Simulation summary

HSE06 gives the (100) tetragonal Pb₃SnSe₄ surface [I4/mmm] (6.1 Å thin film) a calculated direct band gap of 1.667 eV.

SOGGA predicts that the (110) tetragonal CsClF surface [I4/mmm] (9.0 Å thin film) has a calculated direct band gap of 3.271 eV.

HSE06 predicts that the (010) monoclinic AuGaS₂ surface [Cc] (4.2 Å thin film) has a calculated direct band gap of 2.691 eV.

PBEsol gives tetragonal lanthanum vanadate [P4/nbm] a calculated direct band gap of 2.551 eV.

SCAN gives the (100) orthorhombic ordered AlP₀.₅As₀.₅ surface [Pca2₁] (10.2 Å thin film) a calculated direct band gap of 1.841 eV.

LDA gives a sheet of TaS2H [R3m] (1 layer) a calculated direct band gap of 2.887 eV.

SCAN+rVV10 predicts that the (010) orthorhombic Ga₅PAs₃Sb surface [Imm2] (8.1 Å thin film) has a calculated direct band gap of 0.848 eV.

HSE06 predicts that the (11-20) rhombohedral Ga₃AlP₃Sb surface [R3m] (4.0 Å thin film) has a calculated direct band gap of 2.545 eV.

WC gives monoclinic MgCdZn₃Te₅ [Cm] a calculated direct band gap of 1.250 eV.

N12-SX gives the (100) surface of MgH2OCl2 [Pnma] (4.4 Å film) a calculated direct band gap of 6.271 eV.

HSE06 gives the (11-20) rhombohedral In₃Al₂N₂P₃ surface [R3m] (5.7 Å thin film) a calculated direct band gap of 1.710 eV.

r2SCAN gives the (11-20) surface of Al4PAs3 [P3m1] (9.9 Å film) a calculated direct band gap of 2.195 eV.

GW (G0W0@r2SCAN) predicts that a two-dimensional (2D) nanosheet of rhombohedral Sn₃S₄Se₂ [R3] (thickness of 2 layers) has a calculated direct band gap of 2.738 eV.

r2SCAN predicts that monoclinic Yb₂OS₂ [P2₁/c] (remark: 4f levels left out) has a calculated direct band gap of 3.215 eV.

PBEsol gives the (11-20) surface of RbHS [R3m] (10.3 Å film) (remark: doubtful: this method may have relaxed the cell to another structure than the given one) a calculated direct band gap of 3.096 eV.

HSE06 predicts that pseudobrookite Sc₂TiO₅ has a calculated direct band gap of 5.095 eV.

HSE06 predicts that the (100) tetragonal Cs₂CdGeTe₄ surface [I-42m] (13.5 Å thin film) has a calculated direct band gap of 1.906 eV.

HSE06 predicts that monoclinic ordered RbCl₀.₈I₀.₂ [C2/m] has a calculated direct band gap of 4.959 eV.

rVV10 predicts that monoclinic SbSeCl [C2/m] has a calculated direct band gap of 1.402 eV.

HSE06 predicts that HgZn2Te3 [Imm2] has a calculated direct band gap of 1.273 eV.

N12-SX predicts that a two-dimensional (2D) nanosheet of monoclinic WMo₂Se₄Te₂ [Cm] (1L) has a calculated direct band gap of 1.814 eV.

HSE06 gives the (110) cubic ZrNH surface [F-43m] (3.5 Å thin film) a calculated direct band gap of 3.901 eV.

HISS gives the (11-20) trigonal CaPdSeO₆ surface [P312] (5.0 Å thin film) a calculated direct band gap of 3.191 eV.

HISS+SOC gives the (010) monoclinic PbCd₃S₄ surface [Cm] (4.2 Å thin film) a calculated direct band gap of 3.491 eV.